Computed values

Task: estimate the GGA-PBE result for PbS2O5 (P21/c) (+1% biaxial strain in the (001) plane).
Answer: hole mass (harmonic mean over directions) 1.582 m_e

Q: What does GLLB-SC give for ordered ZrBr₂.₅Cl₁.₅ (No. 1) (-1.2% biaxial strain in the (010) plane) (remark: doubtful)?
A: The hole mass (harmonic mean over directions) is 1.640 m_e.